{"formula": "m-hafnium dioxide", "case": "Nb–S complex (NbHf–SO), charge 0, spin 1/2, on the O site with 3 Hf at a mean 2.08 Å, about C1 symmetry, nucleus: O with 1 Nb at 2.11 Å and 3 Hf at 2.15 to 2.24 Å, 2.11 Å from the atom with the most spin, the higher in isotropic coupling's size of 2 such", "xc": "r2SCAN on HSE06 geometries", "e²qQ/h for ¹⁷O [MHz]": 0.82, "N↑ − N↓ in the atom's Voronoi cell [electrons]": 0.048}
{"formula": "single Co adatom on α-cristobalite SiO2(101) with 2.4 OSiMe3 and 2.4 OH per nm²", "case": "not reacted with the substrate", "xc": "GGA-PBEsol", "remark": "the same calculation in r2SCAN+rVV10 missed its lab check; may include a change of the surface itself; an atom lies within the surface", "E_b = E_slab + E_atom − E_slab+atom [eV]": 0.70}